{"compound": "Pca2_1 Hf₀.₅Zr₀.₅O₂ (011) slab in vacuum (8 cation layers)", "system": "3 HF adsorbed for every 37 Å² of each face, alternately stacked Hf and Zr planes, polar direction parallel to c", "method": "r²SCAN+rVV10", "remark": "not checked against measurements", "mean bond length of F bound to 1 cation (at the polarization's positive face) [Å]": 2.01, "mean Bader charge of F bound to 1 cation (at the polarization's positive face) [e]": -0.75, "average bond length of 2-fold coordinated F at the positive polar surface [Å]": 2.17, "average Bader charge on F atoms bonded to 2 cations at the positively polarized surface [e]": -0.80, "average bond length of 3-fold coordinated O at the positive polar surface [Å]": 2.08, "average Bader charge on O atoms bonded to 3 cations at the positively polarized surface [e]": -1.30}
{"compound": "Pca2_1 ZrO₂ (011) slab in vacuum (8 cation layers)", "system": "polar axis ∥ c, double-sided HF adsorption at 1 per 38 Å² per face", "method": "r²SCAN+rVV10", "remark": "not checked against measurements; it may have no barrier to the lower form; only metastable", "mean bond length of F bound to 1 cation (at the polarization's negative face) [Å]": 1.91, "mean Bader charge of F bound to 1 cation (at the polarization's negative face) [e]": -0.69, "mean M–(μ_2-O) bond distance on the face with negative bound charge [Å]": 2.03, "average net Bader charge of O with 2 cation neighbors at the P− surface [e]": -1.27, "mean M–(μ_3-O) bond distance on the face with negative bound charge [Å]": 2.10, "average net Bader charge of O with 3 cation neighbors at the P− surface [e]": -1.30}
{"compound": "a free-standing (001) film of 4 cation layers cut from monoclinic (P21/c) HfO2", "system": "with 2 × (O replaced by 2 F) on each face per 26 Å² cell", "method": "r²SCAN+rVV10", "remark": "not checked against measurements", "average cation–F bond length for surface F coordinated to 1 cation [Å]": 1.89, "mean Bader charge on surface fluorine atoms coordinated to 1 cation [e]": -0.65, "mean surface M–(μ_2-F) bond distance [Å]": 2.08, "mean Bader charge q_B of μ_2-F at the surface [e]": -0.73, "mean surface M–(μ_3-O) bond distance [Å]": 2.08, "mean Bader charge q_B of μ_3-O at the surface [e]": -1.30}